Calculated properties

amorphous In-Ga-Zn oxide (In:Ga:Zn = 5:1:6), O atom (bonded to 2 In, 1 Ga and 1 Zn; 2.88 Å from the defect) at an O vacancy holding one H (charge +1; as H on metal; the missing O was bonded to 3 In; nearest metals In at 2.1 Å, In at 2.3 Å, In at 2.5 Å, Zn at 3.4 Å and In at 3.5 Å)
functional: HSE06 on r²SCAN geometries
remark: such values missed their lab check; a learned potential made the glass
¹⁷O quadrupolar coupling constant C_Q: 3.77 MHz